1. subsurface Cl interstitial at the Si-terminated NbSi2(10-12) surface, 1.0 Cl atoms/nm², most stable site up to 2.15 Å deep: r2SCAN+rVV10 on rescaled rev-vdW-DF2 geometries (remark: the same calculation in rev-vdW-DF2 missed its lab check on pure metals; a host atom moved far off its site; metastable, as a structure with a displaced host atom lies over 1 eV lower) E_abs of Cl (gas ref. HCl − 0.5 H2, exothermic negative) 5.58 eV
2. gaseous Sb(CF3)Cl2, name: dichloro(trifluoromethyl)antimony: binary-encounter-Bethe (BEB) theory on G0W0 levels//ωB97X-D3(BJ) (remark: not checked against measurements) Maxwellian electron-impact ionization rate coefficient at Te = 2 eV 2.2e-16 m³/s, Maxwellian electron-impact ionization rate coefficient at Te = 3 eV 2.2e-15 m³/s, Maxwellian electron-impact ionization rate coefficient at Te = 5 eV 1.6e-14 m³/s, Maxwellian electron-impact ionization rate coefficient at Te = 10 eV 9.5e-14 m³/s
3. cubic RuSi (Pm-3m, No. 221), in compression along [111], other stresses relaxed: DFT (PBEsol) compressive Cauchy stress at a compressive strain of 0.8% 1.73 GPa, compressive Cauchy stress at a compressive strain of 2% 4.82 GPa, compressive Cauchy stress at a compressive strain of 4% 12.1 GPa, compressive Cauchy stress at a compressive strain of 6% 22.6 GPa, compressive Cauchy stress at a compressive strain of 8% 36.4 GPa, compressive Cauchy stress at a compressive strain of 10% 53.9 GPa
4. silanol-terminated SiO2 (α-cristobalite, (101) face) with 4.9 single ≡Si–OH sites per nm², C atom (in C12H14Y; bonded to H, 2 C and Y; one of 8 alike) of the adsorbed product of the step O-H* + Y(MeCp)3 → O-Y(MeCp)2* + MeCpH, coverage 0.61 per nm²: HSE06 ΔSCF on r2SCAN+rVV10 geometries (remark: not checked against measurements; the product may have lower forms) core-level C 1s binding-energy shift (relative to C bonded to H, 2 C and Y in gaseous Y(MeCp)3, C-C 1.41 Å, C-Y 2.72 Å) -0.16 eV
5. fluorinated bixbyite In2O3(111), F areal density 3.4 × 10¹⁴ cm⁻², ligand transfer F* + SiCl3(CH3) → Cl* + SiFCl2(CH3), which hands Cl to a top In atom (originally bonded to 3 O and 3 F), 1.78 nm² cell: ωB97M-V//r2SCAN+rVV10 (remark: r2SCAN+rVV10 missed its lab check on barriers; the reagent may bind far more strongly at the surface's O) Ea from the adsorbed state 0.77 eV, overall activation energy with desorption included, taken as the largest climb from any state to a later one 0.77 eV
6. free-standing (101) slab of tetragonal (P42/nmc) HfO2 with 6 cation layers, indexed on a 3.6 × 3.6 × 5.2 Å cell, with 2 H2O taken up on each face, doped with 2 N for O and 1 O vacancy per 45 Å² cell, dopants in the second cation layer at the face with the lower vacuum level before doping: one-shot HSE06 on r2SCAN+rVV10 orbitals and geometries (remark: not checked against measurements; includes the doped film's leaving its phase; sensitive to the arrangement of H; the k-mesh can miss a band edge) ionisation potential at the surface with the higher vacuum level before doping 7.63 eV, E_vac − E_VBM at the face with the lower vacuum level before doping 7.36 eV, electron affinity at the face with the higher vacuum level before doping 2.62 eV, electron affinity at the face with the lower pre-doping vacuum level 2.35 eV, calculated energy band gap (counting any surface states) 5.01 eV
7. decomposition of SiH3N(CH3)2* to SiH2N(CH3)2* + H* over silicon-terminated tetragonal WSi2(112) with preadsorbed fluorine (14.5 atoms/nm²), 1.24 nm² cell: harmonic transition-state theory on r2SCAN+rVV10//rev-vdW-DF2 (remark: the same calculation in rev-vdW-DF2 missed its lab check on clean surfaces' barriers; the surface itself rearranges; the layer rearranges into a higher form than its reference, and a lower one may exist; the layer has a lower arrangement that the search missed; may include a further rebuilding of the surface; may be too fast, as any rise to the separated fragments isn't counted) log10 of the forward rate constant in s⁻¹ at 200 °C 3.7, log10 of the forward rate constant in s⁻¹ at 300 °C 5.3, log10 of the forward rate constant in s⁻¹ at 400 °C 6.4
8. (-111)-oriented HfF4 surface, reaction Hf(OCH3)4* → Hf vacancy + Hf(OCH3)4(g) at a top Hf atom (originally bonded to 6 F), 1.78 nm² cell: ωB97M-V//r2SCAN+rVV10 (remark: not checked against measurements; a state may be metastable) E_des of the etch product 3.78 eV